Computed values

* NbPtCu, film with its surfaces parallel to the (112̄0) planes, approximately 9 Å thick, with Li on the outermost Cu sites: HSE06 calculated band-gap energy 0.00 eV
* tetragonal W₂IrRh [P4/mmm], (110) surface, 5.8-Å-thick slab: HSE06 calculated band-gap energy 0.00 eV